Computed values

amorphous SiO2 with 4.1 Si-CH3 per nm², one impact of a neutral 25 eV Xe atom, incident along the normal, on a line that passes 0.98 Å from H 1.2 Å above the top and 1.54 Å from H 1.4 Å above the top, slab at 0 K by r2SCAN molecular dynamics (remark: the total energy wasn't well conserved; one trajectory, not a mean; a learned potential made the glass) → largest recoil energy imparted to any one oxygen atom of the target 0.71 eV, largest recoil energy imparted to any one silicon atom of the target 1.33 eV, largest recoil energy imparted to any one carbon atom of the target 1.68 eV, largest recoil energy imparted to any one hydrogen atom of the target 0.44 eV